Calculated properties

Formula, Space group, Functional, Enthalpy of formation [eV atom⁻¹]
rhombohedral CsRu(SO4)2, R-3, DFT-r2SCAN, -1.50